PET-OMat-S (machine-learned potential) predicts that orthorhombic Al4PN2Sb (space group Pmm2, orthorhombic) has a bulk modulus of 104 GPa.
DFT-PBEsol predicts that tetragonal NbCo2Pt (space group P4/mmm, tetragonal) ([110] axis strained uniaxially by +2%) has a net moment of 0.18 μB/atom.
PET-OMat-S (machine-learned potential) predicts that CaMgAsCl (space group Pmm2) (remark: without LO-TO splitting) has a top optical phonon of 324 cm-1.
rigid-ion Morse (force field) predicts that rhombohedral Mg2Zn3O5 (space group R3m, rhombohedral) (ε_biax = +2.4% in the (0001) plane, all other strains zero) has an energy relative to the unstrained cell of 12.80 meV/atom and a mean in-plane stress, positive in tension of 6.828 GPa.
revPBE predicts that rhombohedral InAl2GaS6 (space group R3, rhombohedral) (+3.6% equibiaxial strain in (11-20)) has a calculated smallest direct gap of 1.517 eV.
HSE06@PBE predicts that trigonal GeSi3C4 (space group P3m1, trigonal) (-1.5% equibiaxial strain in (0001)) has a calculated band gap of 2.83 eV.
PBE0@PBE gives SnGeO4 (space group P21/c) a calculated band gap of 3.16 eV.
GLLB-SC predicts that MgHgS10 (space group C2/m) (remark: doubtful) has a hole mass (harmonic mean over directions) of 0.713 m_e.
optB88-vdW gives tetragonal GaBP2 (space group P-4m2, tetragonal) (remark: without LO-TO splitting) a top optical phonon of 656 cm-1.
DFT (r2SCAN) predicts that a sheet of WReS4 has a work function of 4.26 eV.
hybrid DFT (HSE06) gives a 2D sheet of BiSbSeTe2 (remark: doubtful) an ionization energy of 6.00 eV.
MACE-MPA-0 (machine-learned potential) gives monoclinic V3MoNi8 (space group C2/m, monoclinic) a lowest optical phonon at the zone centre (negative if imaginary) of 96.42 cm⁻¹.